Calculated properties

r2SCAN shifted to the HSE06 gap gives YBi2O4F in P4/mmm a calculated onset energy in excess of the band gap Eg of 0.29 eV, a direct optical absorption onset E_onset at 10 μm⁻¹ of 4.30 eV, a direct-transition absorption coefficient α(589 nm) of 0.00 per μm and an ideal solar cell efficiency for a 0.5 μm thick absorber with direct absorption only of 8.8 %. DFT (r2SCAN) gives Fe3Si (triiron silicide) in Immm a 3d orbital population per Fe atom (occupied states) of 6.8, a normalized first moment of the occupied Fe 3d projected density of states about EF of -2.75 eV, a 3p orbital population per Si atom (occupied states) of 3.2 and a normalized first moment of the occupied Si 3p projected density of states about EF of -4.80 eV. r2SCAN+U predicts that CsLuMnO3 in Cmcm has a mh* along a of 4.0 m_e, a hole eff. mass (b direction) of 4.7 m_e and a mh* along c of 7.1 m_e. DFT (r2SCAN) gives Rb2LiAl3H12 in R-3m an electron effective mass m* of 0.50 m_e.